First-principles data

According to rev-vdW-DF2, the band of the in-plane vibration of H bonded to three Ru (the 2nd highest in wavenumber of 3 such; one mode per cell) at the reacting site after the step SiH2Cl* → SiH2* + Cl* (earlier: SiH2Cl2 dissociates at its bond to Cl) on adsorbate-free Ru(0001) (lateral cell size 1.0 nm²) (remark: such values missed their lab check in r2SCAN+rVV10; two H had left the Si atom beforehand, which the equation doesn't show; the product may have lower forms) has a vibrational frequency in the harmonic approximation of 826 1/cm.

According to ωB97M-V//ωB97X-D3(BJ), the gas-phase protolysis Ta((CH3)3CN)(N(CH3)2)3 + (CH3)2NNH2 → Ta(CH3N(CH3)NH)((CH3)3CN)(N(CH3)2)2 + HN(CH3)2 (remark: this method missed its lab check on activation energies) has an enthalpy of the singlet transition state relative to the separated reactants at 298 K of 11.7 kJ/mol.

According to DFT (r2SCAN), the 12 non-hydroxyl O atoms (those within 4 Å of the defect) at interstitial H (charge +1; as a hydroxyl; nearest metals Zn at 2.3 Å, Ga at 2.3 Å, Zn at 2.4 Å, Ga at 2.6 Å and Ga at 2.6 Å) in amorphous oxide of Ga and Zn in the atomic ratio 1:1 (remark: not checked against measurements; a learned potential made the glass; without the cell's charged background, about 0.2 eV higher per unit of positive charge) has an average O 1s XPS binding-energy shift (initial-state approximation, referenced to the same atoms without the defect) of 0.12 eV.

At the DFT (r2SCAN) level, the (11-20) surface of MoP [P-6m2] (WC-type structure, 16.2 Å slab, relaxed in the 1×1 cell, cut between atomic planes 1.62 Å apart, with Mo and P outermost on both sides, for the Mo atom 0.37 Å below the outermost atom) (remark: r2SCAN probably overstates the clean faces' magnetism; may depend on the slab's thickness) shows an out-of-plane displacement Δz from the bulk site (positive outward) of -0.23 Å, an in-plane displacement from the bulk position of 0.17 Å, a q_Bader of 0.72 e, a shortest molybdenum-phosphorus distance of 2.397 Å and an on-site magnetic moment m of 1.15 μ_B.

At the DFT (r2SCAN) level, an extra He atom in amorphous Ru50Ta50 (in one cell, at the most stable site, with nearby atoms Ta 1.98, Ta 2.13, Ta 2.56 Å away) (remark: a learned potential made the glass) shows a Bader effective charge of He of -0.14 e, a He partial volume (approx.) of 5.9 Å3 and a maximum host-atom displacement (Ta atom) of 0.26 Å.

At the r²SCAN on HSE06 geometries level, a Ca–W defect pair (Ca_Hf–W_Hf) in monoclinic HfO2 [P21/c] (charge -2, spin 1, about C1 symmetry, nucleus: Ca with 7 O at 2.20 to 2.42 Å, part of the defect, 3.29 Å from the atom with the most spin) shows a ⁴³Ca nuclear quadrupole coupling constant of -1.89 MHz and a net spin within the atom's Voronoi cell of 0.001 electrons.

According to DFT (r2SCAN), Cd on Si's site in 4H-SiC [P63mc] (4H polytype, hexagonal (h) Si site, charge +1, 3 unpaired electrons) has an interatomic separation r(Cd-C) for the 4 C atoms closest to Cd of 2.18 Å and a Cd–C stretching force constant for the 4 nearest C neighbors of 6.4 eV/Å².

According to DFT (r2SCAN), an unsupported nanowire of diameter 0.58 nm with its axis along [2-1-10], made of Pd2Al3 [P-3m1] (7 atoms per unit cell, composition Al4Pd3) has a DOS at E_F of 0.572 states/(eV atom).